DFT results

Task: estimate the r2SCAN ΔSCF on r2SCAN+rVV10 geometries result for an O atom (bonded to H and P; donating an H bond to O; O-P 1.56 Å) of intact adsorbed BuPO3H2 on (-111)-oriented monoclinic HfO2 after surface hydroxylation (2.3 × 10¹⁴ terminal and 2.3 × 10¹⁴ bridging OH groups/cm²) (0.76 nm⁻² coverage) (remark: not checked against measurements; at best metastable, as a reacted form is lower).
Answer: core-level O 1s binding-energy shift (relative to O bonded to H and P in gaseous BuPO3H2) -1.63 eV, initial-state part of the O 1s shift (relative to O bonded to H and P in gaseous BuPO3H2) -0.19 eV and final-state (screening) part of the O 1s shift (relative to O bonded to H and P in gaseous BuPO3H2) -1.44 eV

Q: What does HSE06 on r2SCAN geometries give for an In atom (neighbours O at 2.10, 2.12, 2.15, 2.24 and 2.32 Å; nearest metal Zn at 2.99 Å; 3.68 Å from the defect) at interstitial H (charge 0; as H on metal; nearest metals Zn at 1.7 Å, Zn at 1.8 Å, In at 2.9 Å, In at 3.3 Å and In at 3.5 Å) in amorphous indium gallium zinc oxide with an atomic ratio of In:Ga:Zn = 2:1:2 (remark: a learned potential made the glass; the structure isn't a minimum in HSE06; this method's Ga and In couplings were 30 to 70% too small in two measured radicals; the isotropic part lacks core polarization; this form is never the stable one in HSE06)?
A: The isotropic ¹¹⁵In hyperfine coupling is -35.5 MHz, the principal ¹¹⁵In hyperfine value (smallest in size) is -34.9 MHz, the principal ¹¹⁵In hyperfine value (middle in size) is -35.4 MHz and the principal ¹¹⁵In hyperfine value (largest in size) is -36.4 MHz.

Q: What does a collision-limit estimate on r2SCAN-D4//PBE0-D3(BJ) give for the gas-phase reaction SiCl(NH2)3 → Si(NH2)3 + Cl (remark: not checked against measurements)?
A: The log10 of an upper bound on the high-pressure rate constant in s⁻¹ (200 °C) is -36.3, the log10 of an upper bound on the high-pressure rate constant in s⁻¹ (300 °C) is -27.0 and the log10 of an upper bound on the high-pressure rate constant in s⁻¹ (400 °C) is -20.4.

Task: estimate the r²SCAN result for substitutional nitrogen adjacent to substitutional nitrogen in diamond cubic silicon (q = 0) (remark: such values missed their lab check; one k-point can split like atoms by about 0.3 eV; the frozen core may make Si's shifts 10 to 20% too large).
Answer: initial-state Si 2p binding-energy shift from the perfect crystal (mean over 6 atoms 2.7 Å from the defect's centre) 0.81 eV, initial-state Si 2p binding-energy shift from the perfect crystal (mean over 2 atoms 3.8 Å from the defect's centre) 0.11 eV and initial-state Si 2p binding-energy shift from the perfect crystal (mean over 6 atoms 4.9 Å from the defect's centre) -0.14 eV

Q: What does HSE06 give for substitutional nitrogen on the oxygen site in rutile germanium dioxide (charge 0, spin 1/2, about C2v symmetry, nucleus: Ge with 5 O at 1.88 to 1.89 Å and 1 N at 1.93 Å, 1.93 Å from the atom with the most spin) (remark: the isotropic part lacks core polarization)?
A: The isotropic ⁷³Ge hyperfine coupling a is 15.1 MHz and the axial ⁷³Ge hyperfine coupling b (A∥ = a + 2b) is 0.45 MHz.

Task: estimate the r2SCAN+rVV10 result for wurtzite GaN with Zr on 12.5% of the cation sites and compensating vacancies on 4.17% of the cation sites (stress-free, one quasi-random Ga40Zr6N48 cell) (remark: not checked against measurements).
Answer: lattice constant a 3.241 Å and lattice constant c 5.162 Å

Task: estimate the ωB97M-V//ωB97X-D3(BJ) result for the gas-phase dissociative electron attachment e⁻ + SbCl2(OMe) → SbCl(OMe)⁻ + Cl (remark: not checked against measurements).
Answer: thermochemical threshold energy at 0 K 2.02 eV

Q: What does r2SCAN-D4//ωB97X-D3(BJ) give for the gas-phase dissociative electron attachment e⁻ + BMeI2 → BI2 + CH3⁻ (remark: not checked against measurements)?
A: The thermochemical threshold energy at 0 K is 4.14 eV.

Q: What does harmonic transition-state theory on optB88-vdW//rev-vdW-DF2 give for the reaction Mo(N(CH3)2)4* + O* → Mo(CH3NCH2)(N(CH3)2)3* + OH* on Mo(111) (remark: the same calculation in rev-vdW-DF2 missed its lab check on barriers)?
A: The log10 of the forward rate constant in s⁻¹ (200 °C, per site at unit coverages) is 7.0, the log10 of the forward rate constant in s⁻¹ (300 °C, per site at unit coverages) is 8.0, the log10 of the forward rate constant in s⁻¹ (400 °C, per site at unit coverages) is 8.7 and the log10 of the backward rate constant in s⁻¹ (300 °C, per site at unit coverages) is 5.2.

Task: estimate the PBE0-D3(BJ) on r2SCAN+rVV10 geometries result for the reaction Ta-N + H2O → Ta-OH + H-N of one molecule with one Ta-N bond in amorphous Ta3N5 (lowest found in a search over such bonds) (remark: barely checked against measurements; a learned potential made the glass; probably about 0.2 eV too low, to judge by coupled cluster on molecules; the search is unsure in glasses with a metal; the molecule may have easier ways to react; the attacked bond doesn't fully break).
Answer: transition-state energy (relative to the free gas and the empty glass) -0.38 eV

Task: estimate the r2SCAN+rVV10 result for one Xe atom in P-doped amorphous SiO2 (PSG) with eight Si atoms for every P atom (simulation cell Si32P4O74) (at rest in the lowest-energy site of one cell, centered 3.25 Å from the nearest atom of the pristine glass, shortest contact Xe–O 3.32 Å) (remark: the glass is a bond-switching model).
Answer: Bader charge of Xe 0.04 e, largest displacement of an atom of the glass 0.07 Å and strain energy of the glass 0.01 eV

Task: estimate the HSE06-D3(BJ)//r2SCAN+rVV10 with a ωB97M-V cluster correction result for the etch step (*N)2(*NH)SiF + HF(g) + H2O(g) → (*N)2SiF2···*NH2 + H2O(g) (HF adding across the Si-N back bond (to *NH), with H2O as the proton's relay) on F/NH-terminated β-Si3N4(0001) (6.0 F/nm², 6.0 NH/nm²) (A_cell = 1.50 nm²) (remark: not checked against measurements).
Answer: co-adsorption energy of both molecules before reaction (negative if bound) -0.88 eV, reaction energy (from the separated reactants to the separated products) 0.28 eV, reaction energy (from the separated reactants to the adsorbed products, before desorption) 0.01 eV and desorption energy of the gaseous product 0.27 eV